DFT results

We ran r2SCAN on a cerium-on-silicon substitution in tetragonal ordered Ge₀.₂₅Si₀.₇₅ (P4̄m2, #115) (ordered alloy, Wyckoff position 2g with 2 Si and 2 Ge neighbors at an average distance of 2.38 Å) (remark: may be far off, from a poor partition) and found that its Bader charge of the Ce atom in charge state +1 is 1.39 e and its Bader charge of the Ce atom in charge state -1 is 1.45 e.
We ran r2SCAN on a cerium-on-niobium substitution in ζ-niobium(V) oxide and found that its Bader charge of the Ce atom in charge state +3 is 2.47 e, its Bader charge of the Ce atom in charge state +2 is 2.47 e, its Bader charge of the Ce atom in charge state -1 is 2.46 e and its Bader charge of the Ce atom in charge state -2 is 2.33 e.